First-principles data

rev-vdW-DF2 run on cyclo[CH(O)CH₂CH₂CHCHCH]* + O* → cyclo[CH(O)CH₂CHCHCHCH]* + OH* on Ru(101̄5) finished: C-H distance in the transition state (breaking bond) = 1.44 Å, H-O distance in the transition state (forming bond) = 1.15 Å, magnitude of the transition state's imaginary frequency (rigid slab) = 1127 cm-1, net Bader charge on the adsorbate in the transition state = -1.28 e, zero-point correction to the forward barrier = -0.16 eV
rev-vdW-DF2 run on the reaction Rh(CH2CHCH2)3* → Rh(CH2CHCH2)2(CH2CHCH)* + H* on Rh(111) precovered with 5.7 NH per nm², 1.57 nm² cell (remark: the barrier may be too low, as DFT didn't follow the whole path; DFT didn't follow the whole path) finished: C-H distance in the transition state (breaking bond) = 1.49 Å, magnitude of the transition state's imaginary frequency (rigid slab) = 608 cm-1, net Bader charge on the adsorbate in the transition state = -0.10 e, zero-point correction to the forward barrier = -0.23 eV